Relaxed structures from a DFT study of one Cl2 molecule in amorphous SiO2 with one OH group to six Si (modelled as Si36O75H6)

They can include metastable forms, forms that only their symmetry keeps from distorting, and reference structures, such as a clean host or a free molecule. Many lattices were held, and may come from another functional. Learned potentials proposed many of the starting structures, and made any amorphous part.

A cell of the film with one added Cl2 (2 Cl, 6 H, 75 O and 36 Si atoms), relaxed in r2SCAN+rVV10:
119
Lattice="12.1212 -0.1404 -0.359 -0.1419 11.7578 -0.3131 -0.3611 -0.3112 11.8695" pbc="T T T"
O 9.297 9.732 -0.237
O 7.884 0.811 -0.105
O 0.447 0.209 0.017
Si 1.997 0.638 0.126
O 10.445 1.5 0.108
Si 7.406 4.273 0.397
O 8.639 3.263 0.611
Si 2.189 3.752 0.597
Si 8.965 1.688 0.719
O 2.03 2.153 0.692
O 7.824 5.799 0.689
O 2.547 11.327 0.823
O 3.721 4.106 0.942
O 3.514 7.499 1.098
Si 9.732 9.288 1.254
O 11.347 9.313 1.311
O 6.266 3.697 1.38
O 1.245 4.603 1.593
O 9.328 7.76 1.573
Si 8.026 6.857 1.894
O 6.809 7.939 1.94
Si 4.899 4.225 2.024
O 0.404 7.091 2.143
O 8.969 1.195 2.248
O 9.089 10.319 2.314
O 5.076 5.78 2.392
Si 2.148 10.925 2.355
Si 3.95 6.936 2.545
Si 0.211 8.621 2.637
O 1.627 9.401 2.561
Si 1.171 5.781 2.704
O 5.916 10.296 2.81
O 1.113 0.193 3.076
O 8.202 5.97 3.231
O 2.639 6.265 3.217
Si 6.13 8.736 3.165
Si 9.339 0.032 3.313
O 4.539 3.377 3.318
O 3.44 11.05 3.277
O 4.659 8.082 3.439
Si 4.961 11.226 3.733
O 10.861 0.214 3.834
O 5.601 1.011 3.848
O 11.67 8.464 3.76
O 0.363 5.175 3.947
O 0.3 2.509 4.021
H 8.018 6.274 4.127
Si 0.253 0.909 4.224
H 7.552 0.699 4.438
Si 4.721 2.255 4.437
O 7.1 8.641 4.449
O 8.33 0.134 4.573
O 3.211 1.782 4.755
Si 0.177 3.879 4.867
O 10.797 3.803 5.124
Si 11.159 8.647 5.272
O 5.01 10.82 5.301
O 9.573 9.024 5.355
H 2.986 1.318 5.57
O 0.892 0.518 5.667
O 5.515 2.843 5.715
Si 8.043 8.643 5.741
H 5.853 10.692 5.759
O 1.285 3.942 6.047
O 11.407 7.28 6.098
O 7.992 7.102 6.263
O -0.065 9.93 6.319
Si 10.402 4.004 6.671
Si 0.443 11.405 6.678
O 8.93 4.678 6.803
O 7.392 9.664 6.843
O 4.874 5.174 6.895
Si 4.92 3.565 7.036
O 3.418 2.961 7.225
O 10.541 2.591 7.42
O 11.5 4.994 7.362
H 5.541 5.678 7.391
Si 8.48 6.111 7.449
O 11.549 0.211 7.513
Si 1.929 3.548 7.465
O 1.815 11.41 7.543
Si 11.316 6.584 7.555
Si 11.667 1.694 8.146
O 9.801 6.766 8.14
O 1.013 2.428 8.193
O 5.837 3.142 8.303
O 7.202 5.973 8.431
O 2.111 4.779 8.508
Si 7.219 9.774 8.462
O 0.278 7.304 8.94
O 3.565 10.128 8.937
O 5.898 8.976 8.979
Si 2.137 10.854 9.024
O 7.031 11.329 8.961
O 8.538 9.075 9.085
H 7.227 5.418 9.226
Cl 8.558 2.356 9.373
O 0.945 9.82 9.37
O 11.457 1.562 9.742
O 9.959 11.062 9.806
Si 5.442 3.034 9.865
Cl 9.496 4.008 9.934
Si 4.701 9.545 9.925
O 3.951 3.609 10.034
Si 2.688 4.623 10.009
Si 0.37 8.481 10.048
O 10.982 8.623 10.192
Si 9.639 9.522 10.181
O 5.559 1.485 10.314
O 2.311 0.225 10.514
Si 6.439 0.166 10.63
O 3.116 6.068 10.563
O 6.458 3.958 10.744
Si 10.947 0.476 10.829
O 5.31 10.748 10.833
O 4.052 8.444 10.883
O 1.548 3.965 10.96
O 1.406 8.004 11.198
Si 2.917 7.427 11.402

A cell of the film with one added Cl2 (2 Cl, 6 H, 75 O and 36 Si atoms), relaxed in r2SCAN+rVV10:
119
Lattice="11.6697 0.0801 -0.1627 0.0801 11.7104 -0.3259 -0.1618 -0.3244 12.2447" pbc="T T T"
O 9.516 11.685 -0.374
O 7.958 6.938 -0.251
O 1.915 2.799 0.003
Si 1.927 4.4 0.161
O 1.559 8.658 0.224
Si 1.694 1.234 0.276
O 0.129 0.94 0.384
Si 5.373 2.533 0.456
O 9.638 2.546 0.483
O 4.884 1.001 0.725
O 6.97 2.63 0.653
Si 10.297 1.069 0.784
Si 8.293 7.093 1.314
O 4.615 3.476 1.51
O 2.424 0.747 1.64
O 9.708 6.333 1.607
O 2.256 4.741 1.707
Si 1.279 8.633 1.822
O 8.467 8.602 1.922
O 4.35 10.599 1.855
Si 3.986 0.45 1.978
O 7.064 6.396 2.131
O 0.536 7.213 2.129
O 0.305 9.863 2.209
O 10.295 0.83 2.377
Si 3.691 4.466 2.392
O 4.479 5.847 2.493
O 2.685 8.728 2.619
Si 10.883 6.721 2.68
O 5.3 8.313 2.652
Si 5.705 6.774 2.921
Si 4.127 9.388 2.906
H 0.483 10.472 2.941
O 4.358 1.232 3.322
O 11.209 5.38 3.499
Si 8.974 8.812 3.464
O 10.273 7.861 3.676
O 3.416 3.724 3.79
Si 10.715 1.275 3.867
O 11.089 2.843 3.909
O 9.292 10.327 3.878
Si 3.857 2.303 4.411
O 4.234 9.941 4.432
O 0.39 0.356 4.472
Si 10.717 4.274 4.547
O 5.937 6.522 4.513
O 7.834 8.309 4.48
O 7.061 -0.056 4.928
O 9.526 1.018 4.933
O 9.117 4.346 4.886
Si 8.693 11.417 4.931
Cl 2.974 6.737 5.084
O 2.592 1.708 5.203
Cl 1.215 7.636 5.167
O 5.144 2.549 5.328
Si 6.992 7.347 5.435
H 6.356 0.063 5.579
Si 1.468 0.657 5.665
O 2.246 10.972 5.773
Si 3.777 10.432 5.901
O 11.48 4.509 5.962
O 7.92 6.292 6.21
Si 8.326 4.738 6.255
O 7.058 3.806 6.537
O 6.247 8.276 6.491
O 8.906 10.97 6.483
O 4.629 -0.021 6.734
Si 5.532 3.326 6.674
O 4.517 4.586 6.835
O 0.693 1.34 6.89
O 3.932 9.271 7.018
O 9.343 4.599 7.516
Si 10.969 4.628 7.498
Si 5.141 8.374 7.649
O 11.124 10.274 7.715
Si 9.821 11.237 7.789
O 5.398 2.244 7.873
O 1.122 8.12 8.031
O 10.177 1.092 8.108
Si 3.949 5.47 8.069
O 2.346 5.697 8.051
O 4.618 6.926 8.096
Si 4.793 0.78 8.166
O 11.454 5.981 8.2
Si -0.037 1.703 8.276
O 11.508 3.366 8.331
Si 1.191 6.635 8.679
Si 0.657 9.508 8.716
O 1.929 10.502 8.724
O 3.364 0.907 8.919
O 5.859 9.05 8.918
H 8.152 5.55 9.032
O 5.797 -0.044 9.11
O 9.062 10.961 9.178
O 4.335 4.565 9.336
O 0.824 1.167 9.52
O 7.327 5.737 9.505
Si 2.129 0.23 9.705
Si 5.819 10.391 9.804
O 0.198 9.217 10.246
O 1.375 6.866 10.272
O 4.445 10.288 10.63
O 7.998 1.391 10.74
O 7.088 10.599 10.786
Si 8.328 -0.211 10.878
Si 4.427 4.299 10.902
Si 7.228 5.398 11.079
O 4.782 2.726 11.215
Si 0.508 7.919 11.182
O 2.263 0.126 11.312
H 4.278 10.958 11.306
O 8.092 4.035 11.379
O 10.747 7.375 11.442
O 2.993 4.682 11.541
O 5.664 5.179 11.485
H 10.805 6.481 11.814
Si 8.09 2.517 11.917
H 11.247 4.124 11.875
O 0.314 4.668 11.977

A cell of the film with one added Cl2 (2 Cl, 6 H, 75 O and 36 Si atoms), relaxed in r2SCAN+rVV10:
119
Lattice="11.6697 0.0801 -0.1627 0.0801 11.7104 -0.3259 -0.1618 -0.3244 12.2447" pbc="T T T"
O 8.052 6.901 -0.256
O 9.55 11.646 -0.336
Si 1.904 4.4 0.123
Si 1.678 1.294 0.23
O 1.641 8.523 0.227
O 0.11 1.022 0.341
Si 5.336 2.55 0.495
O 9.564 2.497 0.614
O 6.929 2.615 0.71
O 4.829 1.019 0.751
Si 10.309 1.059 0.817
Si 8.244 7.046 1.345
O 2.358 0.879 1.646
O 4.597 3.49 1.566
O 2.152 4.602 1.718
O 9.615 6.257 1.75
Si 1.254 8.575 1.811
O 8.463 8.57 1.903
O 4.169 10.639 1.862
Si 3.897 0.507 1.995
O 0.267 9.835 2.043
O 6.92 6.414 2.057
O 0.503 7.17 2.145
O 10.382 0.759 2.4
Si 3.604 4.457 2.403
O 4.299 5.9 2.433
O 5.193 8.357 2.551
Si 10.853 6.693 2.721
O 2.582 8.725 2.731
Si 5.553 6.808 2.843
H 0.403 10.449 2.778
Si 4.036 9.417 2.913
O 4.297 1.25 3.353
Si 8.936 8.772 3.458
O 11.241 5.41 3.601
O 10.301 7.904 3.671
O 3.397 3.76 3.841
Si 10.773 1.246 3.883
O 11.121 2.823 3.907
O 9.183 10.281 3.916
O 5.731 6.582 4.44
O 7.791 8.125 4.377
O 4.236 9.941 4.442
O 0.454 0.345 4.493
Si 3.846 2.334 4.454
Si 10.758 4.239 4.581
O 9.582 0.967 4.942
O 9.159 4.296 4.912
O 7.072 0.049 5.023
Si 8.694 11.417 4.975
O 2.614 1.732 5.298
O 5.158 2.553 5.342
Si 6.877 7.258 5.359
H 6.365 0.061 5.682
Si 1.494 0.655 5.715
O 2.276 10.969 5.827
Si 3.799 10.407 5.929
O 11.522 4.439 5.999
O 7.645 6.084 6.127
Si 8.327 4.646 6.261
Cl 10.08 7.837 6.374
O 6.287 8.27 6.446
O 8.925 10.954 6.521
O 7.188 3.571 6.606
Si 5.61 3.267 6.702
O 4.668 -0.075 6.803
O 0.67 1.314 6.919
O 4.711 4.608 6.872
O 3.958 9.204 7.004
Si 11.007 4.608 7.525
O 9.375 4.695 7.516
Si 5.215 8.372 7.638
O 11.187 10.362 7.758
Si 9.83 11.251 7.828
O 5.378 2.219 7.91
O 2.471 5.774 7.872
O 1.129 8.126 7.925
O 10.138 1.114 8.134
Si 4.056 5.482 8.063
O 4.751 6.925 8.146
Si 4.79 0.76 8.223
O 11.593 5.916 8.235
Cl 9.203 7.95 8.153
Si -0.055 1.678 8.309
O 11.49 3.337 8.373
Si 1.308 6.644 8.575
Si 0.704 9.497 8.681
O 2.001 10.451 8.744
O 3.351 0.897 8.949
O 5.941 9.091 8.876
H 8.195 5.363 9.019
O 5.786 -0.016 9.212
O 9.089 10.961 9.225
O 4.273 4.582 9.37
O 0.8 1.09 9.532
O 7.432 5.697 9.518
Si 2.129 0.193 9.729
Si 5.846 10.374 9.843
O 1.557 6.89 10.166
O 0.257 9.149 10.215
O 4.476 10.184 10.663
O 7.992 1.36 10.814
O 7.121 10.55 10.823
Si 8.348 -0.232 10.93
Si 4.431 4.343 10.941
H 10.145 7.258 10.965
Si 7.269 5.36 11.088
Si 0.664 7.865 11.124
O 2.248 0.07 11.337
O 4.787 2.771 11.254
H 4.251 10.832 11.343
O 8.072 3.985 11.423
O 5.692 5.229 11.463
O 10.971 7.18 11.459
O 3.045 4.751 11.652
O 0.314 4.565 11.867
H -0.097 5.447 11.925
Si 8.066 2.482 11.997
O 1.819 2.489 12.076

A cell of the film with one added Cl2 (2 Cl, 6 H, 75 O and 36 Si atoms), relaxed in r2SCAN+rVV10:
119
Lattice="11.6697 0.0801 -0.1627 0.0801 11.7104 -0.3259 -0.1618 -0.3244 12.2447" pbc="T T T"
O 9.491 11.641 -0.41
O 7.996 6.904 -0.265
O 0.119 0.89 0.229
Si 1.674 1.255 0.171
Si 1.893 4.396 0.188
O 1.898 8.452 0.282
O 9.634 2.493 0.476
Si 5.366 2.572 0.54
Si 10.316 1.015 0.716
O 6.965 2.679 0.729
O 4.888 1.049 0.828
Si 8.265 7.071 1.316
O 2.369 0.828 1.564
O 4.623 3.515 1.609
O 9.684 6.329 1.656
O 2.174 4.597 1.766
Si 1.385 8.571 1.832
O 8.436 8.582 1.916
O 4.195 10.661 1.905
Si 3.901 0.519 2.01
O 0.42 9.866 1.956
O 6.975 6.405 2.074
O 0.569 7.207 2.184
O 10.405 0.757 2.307
Si 3.641 4.496 2.437
O 4.322 5.945 2.397
O 5.261 8.389 2.518
Si 10.881 6.744 2.7
H 0.515 10.482 2.696
Si 5.592 6.834 2.809
O 2.657 8.724 2.829
Si 4.109 9.433 2.948
O 4.168 1.285 3.39
O 11.233 5.421 3.535
Si 8.946 8.799 3.457
O 10.293 7.914 3.663
Si 10.795 1.259 3.79
O 11.131 2.839 3.774
O 9.214 10.327 3.842
O 3.434 3.841 3.893
O 0.483 0.384 4.428
O 5.744 6.625 4.407
Si 3.795 2.386 4.5
Si 10.757 4.232 4.491
O 7.825 8.234 4.462
O 4.351 9.953 4.472
O 9.16 4.267 4.829
O 9.614 1.004 4.865
Si 8.739 11.45 4.92
O 7.114 0.107 5.009
Si 6.878 7.291 5.342
O 2.539 1.847 5.356
O 5.113 2.546 5.392
H 6.42 0.073 5.68
Si 1.478 0.68 5.693
O 2.324 11.012 5.74
O 11.527 4.395 5.91
Si 3.83 10.428 5.931
O 7.692 6.098 6.018
Si 8.337 4.65 6.178
O 9.001 10.951 6.445
O 7.193 3.588 6.539
O 6.236 8.233 6.455
Si 5.625 3.281 6.722
O 4.69 -0.067 6.85
O 0.592 1.224 6.915
O 4.742 4.63 6.921
O 3.928 9.213 7.001
Si 11.004 4.621 7.426
O 9.382 4.725 7.423
Si 5.181 8.387 7.656
Cl 8.839 8.125 7.825
Si 9.771 11.224 7.84
O 5.453 2.226 7.939
O 2.474 5.803 7.866
O 11.114 10.323 7.94
O 1.117 8.169 7.979
Si 11.539 1.76 8.118
Si 4.052 5.502 8.097
Si 4.735 0.82 8.24
O 10.078 1.096 8.161
O 4.728 6.954 8.216
O 11.443 3.347 8.302
O -0.07 5.859 8.259
Si 1.292 6.66 8.564
O 1.979 10.577 8.628
O 3.232 1.087 8.795
Si 0.74 9.54 8.758
O 5.913 9.167 8.85
H 8.094 5.571 9.014
O 8.879 10.98 9.154
O 5.517 0.033 9.393
O 4.227 4.583 9.403
O 0.723 1.166 9.546
O 7.258 5.637 9.497
Si 2.087 0.316 9.625
Cl 9.636 7.806 9.624
Si 5.701 10.356 9.917
O 1.528 6.827 10.169
O 0.571 9.247 10.354
O 4.375 9.961 10.734
O 7.896 1.37 10.8
Si 8.223 -0.233 10.902
O 6.993 10.578 10.869
Si 4.396 4.327 10.967
Si 7.222 5.364 11.087
O 2.332 0.165 11.228
Si 0.831 7.886 11.204
H 3.82 10.63 11.157
O 4.744 2.759 11.302
O 8.094 4.011 11.403
O 5.659 5.191 11.512
O 11.053 7.419 11.576
O 2.992 4.733 11.665
H 11.236 4.181 11.77
H 11.091 6.478 11.836
Si 8.065 2.499 11.96
O 0.298 4.729 12.018
O 1.672 2.499 12.111

A cell of the film with one added Cl2 (2 Cl, 6 H, 75 O and 36 Si atoms), relaxed in r2SCAN+rVV10:
119
Lattice="11.6697 0.0801 -0.1627 0.0801 11.7104 -0.3259 -0.1618 -0.3244 12.2447" pbc="T T T"
O 9.552 11.659 -0.368
Cl 5.959 8.606 -0.287
O 2.002 2.779 -0.068
O 8.142 6.746 -0.095
Si 1.976 4.383 0.063
O 1.396 8.601 0.202
Si 1.689 1.241 0.283
O 0.122 1.005 0.428
Si 5.373 2.561 0.429
O 9.598 2.52 0.529
O 6.971 2.626 0.599
O 4.865 1.034 0.721
Si 10.288 1.068 0.815
O 4.639 3.545 1.471
Si 8.309 6.969 1.484
O 2.258 4.787 1.599
O 2.415 0.786 1.662
Si 1.197 8.614 1.814
O 4.31 10.589 1.817
O 9.68 6.2 1.921
Si 3.973 0.45 1.968
O 8.514 8.509 2.006
O 6.984 6.371 2.215
O 0.505 7.191 2.195
O 0.24 9.869 2.162
O 10.275 0.806 2.405
Si 3.649 4.473 2.362
O 4.398 5.849 2.649
O 2.61 8.73 2.597
O 5.229 8.31 2.752
Si 10.915 6.709 2.861
Si 4.053 9.398 2.888
H 0.366 10.422 2.946
Si 5.645 6.775 3.03
O 4.382 1.211 3.311
Si 9.021 8.796 3.537
O 3.286 3.649 3.692
O 11.35 5.453 3.762
O 10.367 7.927 3.792
Si 10.666 1.298 3.887
O 11.009 2.876 3.897
O 9.255 10.341 3.886
Si 3.834 2.292 4.367
O 4.108 10.006 4.39
O 0.342 0.402 4.521
O 5.923 6.558 4.614
O 7.906 8.252 4.554
Si 10.732 4.27 4.653
O 9.469 1.038 4.945
Si 8.658 11.423 4.948
O 7.021 -0.055 4.971
O 9.136 4.444 4.966
O 2.611 1.671 5.201
O 5.129 2.633 5.242
Si 7 7.364 5.519
H 6.31 -0.011 5.625
Si 1.437 0.695 5.696
O 2.165 10.992 5.835
Si 3.701 10.455 5.88
O 11.482 4.317 6.092
Si 8.314 4.754 6.34
O 7.862 6.298 6.362
O 7.057 3.785 6.547
O 6.28 8.38 6.517
O 8.9 10.958 6.49
Si 5.508 3.361 6.616
O 4.585 -0.02 6.697
O 4.524 4.641 6.774
O 0.718 1.45 6.913
O 3.88 9.25 6.941
Si 10.952 4.547 7.602
O 9.329 4.573 7.6
Si 5.114 8.431 7.62
O 11.176 10.285 7.636
O 5.286 2.283 7.802
Si 9.857 11.221 7.764
O 1.088 8.068 7.916
Si 3.993 5.499 8.035
O 2.385 5.691 8.02
O 4.633 6.965 8.041
Si 4.778 0.793 8.118
O 10.195 1.078 8.084
O 11.478 5.919 8.233
Si -0.017 1.678 8.326
O 11.481 3.327 8.519
Si 1.21 6.614 8.627
Si 0.649 9.447 8.656
O 1.962 10.379 8.783
O 3.378 0.825 8.936
O 5.744 9.138 8.909
O 5.908 0.025 8.969
H 8.212 5.812 9.103
O 9.166 10.916 9.182
O 4.451 4.617 9.294
O 0.848 1.051 9.513
O 7.383 5.892 9.594
Si 2.163 0.121 9.742
Si 5.854 10.515 9.723
O 1.391 6.875 10.22
O 0.09 9.116 10.152
O 4.474 10.65 10.53
O 8.078 1.366 10.705
O 7.131 10.627 10.707
Si 8.407 -0.228 10.856
Si 4.503 4.299 10.855
H -0.031 4.222 11.076
Si 7.312 5.37 11.118
Si 0.415 7.846 11.118
O 4.804 2.714 11.168
O 8.136 3.967 11.264
O 10.683 7.217 11.334
H 4.464 11.257 11.287
O 2.199 0.047 11.354
O 3.046 4.661 11.446
O 5.744 5.128 11.499
H 10.771 6.361 11.783
Cl 3.888 7.817 11.808
Si 8.112 2.487 11.884
O 0.361 4.626 11.863

A cell of the film with one added Cl2 (2 Cl, 6 H, 75 O and 36 Si atoms), relaxed in r2SCAN+rVV10:
119
Lattice="11.6697 0.0801 -0.1627 0.0801 11.7104 -0.3259 -0.1618 -0.3244 12.2447" pbc="T T T"
O 9.55 11.638 -0.392
O 2.163 2.64 -0.085
O 8.194 6.808 -0.048
Si 1.75 1.116 0.281
O 9.694 2.469 0.303
Si 5.517 2.559 0.311
O 1.438 8.666 0.275
O 0.18 0.915 0.517
O 4.947 1.053 0.599
O 7.102 2.585 0.581
Si 10.306 1.042 0.8
O 4.819 3.606 1.301
O 2.509 4.842 1.3
Si 8.383 7.003 1.533
O 2.549 0.599 1.592
Cl 11.493 4.104 1.591
O 4.575 10.605 1.791
Si 4.128 0.438 1.886
Si 1.344 8.608 1.888
O 9.782 6.311 1.985
O 8.477 8.537 2.075
Si 3.84 4.556 2.166
O 7.092 6.335 2.245
O 0.455 9.897 2.317
O 10.156 0.951 2.414
O 0.68 7.195 2.387
O 4.502 5.976 2.458
O 2.84 8.696 2.499
Cl 1.042 2.919 2.824
O 5.436 8.377 2.82
Si 4.221 9.44 2.864
Si 5.747 6.801 3.012
Si 10.994 6.814 2.965
O 4.509 1.302 3.178
H 0.158 10.007 3.228
O 3.613 3.795 3.571
Si 9.002 8.802 3.598
O 10.465 8.129 3.767
Si 10.354 1.456 3.95
O 9.114 10.356 3.909
O 10.35 3.067 4.045
O 11.217 5.621 4.03
Si 3.928 2.36 4.239
O 4.093 10.1 4.34
O 5.949 6.511 4.597
O 0.072 0.744 4.71
O 8.041 8.09 4.675
O 6.878 11.436 4.713
Si 10.42 4.465 4.817
O 9.129 1.046 4.923
O 2.543 1.786 4.859
Si 8.453 11.379 4.981
O 8.88 4.871 5.16
O 5.119 2.528 5.298
Si 1.399 0.924 5.62
Si 6.899 7.412 5.56
O 2.082 11.161 5.65
H 6.104 -0.059 5.678
Si 3.587 10.556 5.795
O 11.211 4.312 6.221
O 6.059 8.567 6.283
O 8.788 10.898 6.505
Si 8.075 4.943 6.563
O 4.471 0.042 6.693
Si 5.391 3.315 6.669
O 6.91 3.853 6.694
O 4.301 4.519 6.722
O 7.493 6.437 6.704
O 3.691 9.35 6.873
O 1.043 1.722 6.983
Si 4.944 8.484 7.451
O 11.08 9.997 7.538
Si 9.91 11.115 7.646
O 10.423 0.884 7.699
O 4.472 6.975 7.71
Si 10.769 4.541 7.755
O 9.143 4.719 7.785
O 5.205 2.253 7.878
Si 3.961 5.482 7.977
O 1.116 7.919 8.001
Si 4.701 0.754 8.158
Si 0.037 1.689 8.253
O 2.372 5.55 8.266
O 11.431 5.842 8.407
O 11.211 3.227 8.566
Si 0.606 9.328 8.623
O 1.833 10.38 8.653
Si 1.185 6.501 8.805
O 5.634 9.036 8.795
O 5.823 -0.07 8.965
O 3.333 0.757 9.014
H 8.289 5.618 9.069
O 9.351 11.022 9.148
O 4.784 4.761 9.166
O 0.788 1.063 9.525
Si 2.055 0.068 9.715
O 7.692 6.072 9.688
Si 5.86 10.371 9.672
O 0.101 9.108 10.16
O 1.36 6.874 10.367
O 7.243 10.454 10.515
Si 8.527 11.441 10.463
O 8.013 1.305 10.624
O 4.587 10.393 10.649
Si 4.728 4.296 10.7
O 5.088 2.72 11.015
Si 7.436 5.417 11.131
H 9.895 7.361 11.117
O 8.192 3.966 11.209
O 3.214 4.516 11.162
Si 0.427 7.905 11.222
O 2.137 -0.118 11.308
O 0.657 4.44 11.324
H 4.558 11.109 11.302
H -0.119 3.872 11.374
O 5.856 5.191 11.461
O 10.717 7.357 11.621
Si 8.159 2.453 11.77
Si 2.002 3.937 12.059

A cell of the film with one added Cl2 (2 Cl, 6 H, 75 O and 36 Si atoms), relaxed in r2SCAN+rVV10:
119
Lattice="11.6697 0.0801 -0.1627 0.0801 11.7104 -0.3259 -0.1618 -0.3244 12.2447" pbc="T T T"
O 9.684 11.577 -0.435
O 2.429 2.588 0.029
Cl 10.996 5.669 0.188
O 8.168 6.618 0.192
Si 1.857 1.096 0.265
O 9.735 2.424 0.275
O 0.273 0.997 0.425
Si 5.561 2.55 0.447
O 1.061 8.617 0.36
O 7.162 2.541 0.635
Si 10.41 1.026 0.733
O 4.987 1.057 0.792
O 2.474 4.856 1.215
O 4.865 3.628 1.416
Cl 11.42 4.264 1.539
O 2.533 0.515 1.616
Si 8.18 6.938 1.756
O 4.517 10.493 1.798
Si 4.101 0.342 1.976
Si 1.025 8.726 1.969
O 8.31 8.534 2.089
Si 3.661 4.396 2.209
O 0.144 10.032 2.328
O 10.336 0.969 2.355
O 6.85 6.278 2.409
O 9.481 6.297 2.478
O 0.36 7.369 2.574
O 2.529 8.869 2.55
O 5.07 8.147 2.689
Si 4.032 9.353 2.847
O 4.292 5.673 2.922
H 0.4 10.643 3.034
Si 5.498 6.682 3.191
O 3.096 3.373 3.325
Si 10.759 6.938 3.264
O 4.403 1.058 3.374
Si 8.775 8.982 3.59
O 8.834 10.571 3.749
Si 10.724 1.438 3.851
O 11.023 3.037 3.94
O 10.171 8.261 4.014
O 11.219 5.742 4.244
Si 3.812 2.266 4.261
O 4.132 9.927 4.362
O 0.425 0.562 4.453
O 7.653 8.436 4.599
Si 10.657 4.347 4.822
O 5.759 6.658 4.793
O 9.583 1.107 4.947
O 5.096 2.832 5.038
Si 8.633 11.612 4.981
O 9.045 4.372 5.084
O 2.694 1.723 5.278
O 7.088 0.555 5.374
Si 6.908 7.462 5.609
H 6.298 0.085 5.678
Si 1.483 0.751 5.684
O 2.164 10.998 5.737
Si 3.669 10.378 5.834
O 11.37 4.228 6.268
O 7.888 6.396 6.313
Si 8.206 4.819 6.398
O 8.994 10.841 6.378
O 4.674 11.552 6.361
Si 5.379 3.36 6.529
O 6.871 3.968 6.613
O 4.234 4.507 6.727
O 6.274 8.42 6.715
O 0.753 1.464 6.923
O 3.779 9.147 6.879
O 5.268 2.162 7.619
O 11.213 10.062 7.56
O 9.185 4.649 7.706
Si 4.979 8.376 7.666
Si 9.918 11.033 7.69
Si 10.815 4.49 7.757
O 10.247 0.884 8.02
O 4.542 6.863 7.954
Si 4.797 0.695 8.075
Si 3.959 5.375 8.06
O 1.17 7.89 8.08
Si -0.045 1.608 8.315
O 2.386 5.508 8.409
O 11.427 5.816 8.41
O 11.228 3.185 8.598
Si 0.725 9.351 8.634
O 1.992 10.357 8.633
O 3.412 0.777 8.922
Si 1.175 6.463 8.882
O 5.884 -0.088 8.982
O 5.469 9.044 9.036
O 4.819 4.506 9.123
H 8.452 5.633 9.124
O 9.236 10.758 9.123
O 0.868 1.031 9.497
Si 2.165 0.071 9.673
Si 5.849 10.423 9.777
O 8.165 6.156 9.895
O 0.209 9.222 10.171
O 1.216 6.845 10.454
Si 8.561 11.329 10.477
O 8.056 1.196 10.639
H 9.748 7.304 10.572
O 7.23 10.422 10.632
Si 4.861 4.217 10.697
O 4.611 10.611 10.768
H 0.18 3.561 10.912
O 1 4.065 10.895
O 5.158 2.66 11.128
O 8.199 3.851 11.145
O 3.407 4.559 11.236
Si 7.597 5.365 11.194
Si 0.256 7.949 11.183
O 2.216 -0.104 11.269
O 5.989 5.195 11.307
O 10.406 7.509 11.257
H 4.677 11.325 11.421
Si 8.183 2.367 11.766
Si 2.164 3.858 11.976

A cell of the film with one added Cl2 (2 Cl, 6 H, 75 O and 36 Si atoms), relaxed in r2SCAN+rVV10:
119
Lattice="12.0737 -0.1073 0.0112 -0.1102 12.2191 0.2477 0.0128 0.2441 11.6212" pbc="T T T"
O 5.64 4.088 0.237
Si 4.073 4.436 0.224
Si 11.991 3.479 0.331
O 10.525 4.136 0.269
Si 11.218 7.568 0.645
O 5.142 8.605 0.625
O 11.844 1.927 0.708
O 7.685 2.498 0.667
O 2.609 9.256 0.775
O 5.71 0.729 0.949
Si 7.317 0.938 0.893
Si 7.122 3.996 0.86
O 7.744 8.393 0.921
O 10.351 8.809 1.21
O 0.815 4.343 1.464
O 10.367 -0.056 1.628
Si 4.008 9.217 1.584
O 3.467 4.271 1.713
O 3.239 0.706 1.844
H 0.081 5.968 1.838
O 11.791 6.761 1.94
Si 8.906 8.765 1.943
Si 4.709 0.054 2.024
Si 11.449 1.064 2.018
O 4.495 10.687 2.044
O 7.941 0.508 2.352
O 7.097 4.452 2.404
O 0.691 0.4 2.508
Si 2.068 4.082 2.5
O 8.547 10.215 2.529
O 3.785 8.292 2.885
Si 9.058 11.698 2.852
Si 2.109 1 2.958
O 1.966 2.606 3.127
O 8.947 7.655 3.119
H 0.74 7.828 3.08
O 10.858 2.054 3.161
O 5.266 0.397 3.497
O 1.921 5.179 3.648
O 1.198 8.453 3.672
Si 7.305 3.946 3.924
O 8.821 3.435 4.09
Si 2.734 8.334 4.131
O 6.273 2.746 4.194
O 2.483 0.3 4.349
O 9.624 11.691 4.376
Si 10.257 2.809 4.451
Si 9.496 7.66 4.642
Si 5.694 1.357 4.722
O 10.676 6.581 4.808
O 11.255 4.015 4.86
O 7.006 5.149 4.942
O 10.05 9.141 4.98
O 3.046 9.648 5.016
O 3.026 7.037 5.061
Si 2.261 5.626 5.182
Si 9.549 10.563 5.537
O 6.81 0.592 5.624
O 4.371 1.621 5.623
O 8.28 7.337 5.646
O 10.101 1.819 5.726
Si 11.361 5.41 5.682
O 5.477 10.479 5.673
Si 3.067 0.672 5.804
O 3.223 4.569 5.914
O 0.842 5.811 5.948
O 8.019 10.501 6.033
Si 7.269 6.183 6.15
Si 3.983 10.13 6.219
Si 6.665 11.286 6.404
O 1.908 1.498 6.55
H 2.935 4.014 6.649
O 5.864 6.846 6.584
O 10.454 10.893 6.848
O 3.397 11.528 6.812
O 10.606 5.314 7.108
H 0.32 10.411 7.093
Si 10.164 1.927 7.342
O 4.197 8.942 7.295
O 7.975 5.428 7.405
Si 5.32 7.852 7.732
O 1.041 10.475 7.736
O 11.72 2.144 7.752
Si 1.196 1.853 7.948
O 9.28 3.174 7.857
O 9.557 0.586 8.022
Si 9.345 4.788 7.971
O 6.495 11.242 8.036
O 6.654 8.649 8.223
Cl 5.362 3.826 8.324
Si 9.933 11.26 8.369
O 2.022 3.125 8.519
O 4.586 6.936 8.834
O 1.307 0.577 8.918
Cl 5.726 1.948 8.852
Si 7.158 10.025 8.899
O 8.764 10.256 8.853
Si 0.719 11.244 9.126
O 2.34 5.641 9.279
O 11.18 11.1 9.37
O 9.565 5.194 9.509
Si 2.074 4.124 9.781
Si 3.369 6.766 9.867
O 2.647 8.179 10.094
O 1.515 10.546 10.321
O 0.63 4.022 10.509
O 6.718 9.995 10.473
O 6.626 7.354 10.609
O 3.242 3.709 10.838
H 7.07 6.576 10.986
Si 9.616 5.441 11.089
Si 1.797 9.154 11.06
O 7.965 0.306 11.316
O 3.872 6.196 11.309
H 7.402 11.716 11.276
O 10.226 6.905 11.367
O 0.384 8.435 11.363
Si 6.557 8.696 11.485
O 8.099 5.28 11.67
